DFT results

transition-state theory on RPBE with r2SCAN+rVV10's prefactor predicts that an isolated Rh adatom on Cu(100) (remark: the same calculation in r2SCAN+rVV10 missed its lab check on barriers; the prefactor is assumed, and may be tenfold off) has a rate per path of exchange with a surface atom (25 °C) of 9.2 s⁻¹, a rate per path of exchange with a surface atom (100 °C) of 2000 s⁻¹, a rate per path of exchange with a surface atom (250 °C) of 940000 s⁻¹ and a rate per path of exchange with a surface atom (400 °C) of 2.8e+07 s⁻¹.
transition-state theory on RPBE with r2SCAN+rVV10's prefactor predicts that a single Ru adatom on Ta(110) with Ir in a quarter of its top layer (remark: not checked against measurements; the added element's arrangement is assumed; the prefactor is assumed, and may be tenfold off) has a rate per path of exchange with a surface atom (25 °C) of 2.6 s⁻¹, a rate per path of exchange with a surface atom (100 °C) of 680 s⁻¹, a rate per path of exchange with a surface atom (250 °C) of 390000 s⁻¹ and a rate per path of exchange with a surface atom (400 °C) of 1.3e+07 s⁻¹.
transition-state theory on r2SCAN+rVV10 with PBEsol's prefactor gives a single Mo adatom on Ru(0001) with Ag in a quarter of its top layer (remark: not checked against measurements; the slab's magnetism may be an artefact; the added element's arrangement is assumed; the prefactor is assumed, and may be tenfold off) a rate per path of exchange with a surface atom (25 °C) of 6.3e-24 s⁻¹, a rate per path of exchange with a surface atom (100 °C) of 9.5e-17 s⁻¹, a rate per path of exchange with a surface atom (250 °C) of 1.4e-08 s⁻¹ and a rate per path of exchange with a surface atom (400 °C) of 0.00049 s⁻¹.
transition-state theory on r2SCAN+rVV10 predicts that a single Ru adatom on two layers of pseudomorphic Ag on W(110) (remark: not checked against measurements; a lower route may have been missed; the adatom is partly embedded, or the surface buckles under it; probably depends on the cell's size; the added element's arrangement is assumed; the prefactor is assumed, and may be tenfold off) has a rate per path of exchange with a surface atom (25 °C) of 0.071 s⁻¹, a rate per path of exchange with a surface atom (100 °C) of 38 s⁻¹, a rate per path of exchange with a surface atom (250 °C) of 50000 s⁻¹ and a rate per path of exchange with a surface atom (400 °C) of 2.7e+06 s⁻¹.
transition-state theory on RPBE with r2SCAN+rVV10's prefactor gives a single Mo adatom on Mo(110) with Pb in a quarter of its top layer (remark: not checked against measurements; the adatom is metastable, as it's lower once it enters or rearranges the surface; the added element's arrangement is assumed; the prefactor is assumed, and may be tenfold off) a rate per path of exchange with a surface atom (25 °C) of 6.6e-12 s⁻¹, a rate per path of exchange with a surface atom (100 °C) of 4.3e-07 s⁻¹, a rate per path of exchange with a surface atom (250 °C) of 0.13 s⁻¹ and a rate per path of exchange with a surface atom (400 °C) of 140 s⁻¹.
transition-state theory on RPBE with r2SCAN+rVV10's prefactor gives a single Al adatom on Al(111) with Ge in a quarter of its top layer (remark: not checked against measurements; the added element's arrangement is assumed; the prefactor is assumed, and may be tenfold off; only a scale, as the barrier is under 3 kT) a rate per path of exchange with a surface atom (400 °C) of 2.1e+11 s⁻¹.
transition-state theory on r2SCAN+rVV10 predicts that an isolated Al adatom on Au(111) (remark: this method missed its lab check on barriers; the prefactor is assumed, and may be tenfold off) has a rate per path of exchange with a surface atom (25 °C) of 1.7e+09 s⁻¹, a rate per path of exchange with a surface atom (100 °C) of 8e+09 s⁻¹, a rate per path of exchange with a surface atom (250 °C) of 4.7e+10 s⁻¹ and a rate per path of exchange with a surface atom (400 °C) of 1.3e+11 s⁻¹.